Simulation summary

Q: What does HSE06 ΔSCF on r²SCAN+rVV10 geometries give for an F atom (bonded to Si of the surface; F-surface Si 1.58 Å) of reacted NF3 (split into FNO (with O from the slab, with no bond to the surface) and 2 × F (on Si)) on dried amorphous SiO₂ surface with strained, exposed Si and a free OH density of 1.4 nm⁻² (θ = 0.69 nm⁻²) (remark: not checked against measurements; one small patch, and a learned potential made the glass; the surface is metastable, as it has a lower form; other products may be lower)?
A: The F 1s core-level shift with respect to N-bound F in gaseous NF₃ is -2.33 eV.

Task: estimate the r²SCAN ΔSCF on r²SCAN+rVV10 geometries result for an F atom (in F4P; bonded to P; F-P 1.59 Å; one of 2 alike) of reacted PF5 (split into F4HOP (with OH from the slab, with no bond to the surface) and F (on Al)) on hydroxylated α-Al₂O₃(0001) (15.3 bridging OH/nm²) (θ = 0.73 nm⁻²) (remark: not checked against measurements; other products may be lower).
Answer: core-level shift (CLS) of F 1s with respect to the mean over the distinct F atoms bound to P in the free PF₅ molecule -3.33 eV, initial-state part of the F 1s shift (relative to F bonded to P in gaseous PF5, the mean over its unlike such atoms) -2.40 eV and final-state (screening) part of the F 1s shift (relative to F bonded to P in gaseous PF5, the mean over its unlike such atoms) -0.93 eV